[r2SCAN+rVV10] NiAu4Cu5 (space group P4/mmm), (110) surface, 6.2 Å film: specific surface energy = 1.75 J/m²
[HSE06 hybrid DFT] ScRu2CoGa4 (space group R-3m, #166), (11-20) slab, 4.2 Å film (remark: doubtful: it includes the strain energy of another functional's geometry): specific surface energy = 1.07 J/m²
[r2SCAN+SOC] ScPd7Ga2 (space group I4/mmm), (100) surface, 8.0 Å film (remark: doubtful: it includes the strain energy of another functional's geometry): specific surface energy = 1.61 J/m²
[HSE12] LaCu3Ge2 (space group P6_3/mmc, #194), (10-10) slab, 3.5 Å film (remark: doubtful: it includes the strain energy of another functional's geometry): specific surface energy = 1.14 J/m²
[PET-OMat-S (machine-learned potential)] Ti2Pt3Cu3 (space group R32, #155), (10-10) slab, 4.0 Å film: specific surface energy = 1.62 J/m²
[PET-OMat-S (machine-learned potential)] Ta2W4Mo (space group Cm, #8), (010) slab, 11.2 Å film: specific surface energy = 2.96 J/m²
[MS1] Y2Ni3 (space group Cmce, #64), (110) slab, 8.8 Å film (remark: doubtful: it includes the strain energy of another functional's geometry): specific surface energy = 1.58 J/m²
[DFT (PBEsol)] YScSi (space group I4/mmm), (100) surface, 4.2 Å film: specific surface energy = 1.31 J/m²
[HSEsol] RbLaSe2 (space group R-3m, #166), (11-20) slab, 8.8 Å film (remark: doubtful: it includes the strain energy of another functional's geometry): specific surface energy = 0.57 J/m²
[PET-OMat-S (machine-learned potential)] Hf2Zr7 (space group P-62m, #189), (10-10) slab, 7.5 Å film: specific surface energy = 1.75 J/m²
[r2SCAN+rVV10] La2OSe2 (space group Cmc2_1, #36), (100) slab, 8.3 Å film: specific surface energy = 1.02 J/m²
[r2SCAN+SOC] Ag6Al (space group R-3, #148), (11-20) slab, 7.6 Å film (remark: doubtful: it includes the strain energy of another functional's geometry): specific surface energy = 1.09 J/m²
[DFT-LDA] Mn3Sn (space group P6_3/mmc, #194), (0001) slab, 6.4 Å film (remark: doubtful: it includes the strain energy of another functional's geometry): specific surface energy = 2.27 J/m²
[PET-OMat-S (machine-learned potential)] Ti3WNi2 (space group P4/mmm, #123), (110) slab, 6.6 Å film: specific surface energy = 2.07 J/m²
[r2SCAN meta-GGA] RbSbO2 (space group C2/c, #15), (001) slab, 9.3 Å film: specific surface energy = 0.31 J/m²
[PET-OMAD-S (machine-learned potential)] Hf2Ga2Al (space group Fdd2, #43), (100) slab, 9.3 Å film: specific surface energy = 1.70 J/m²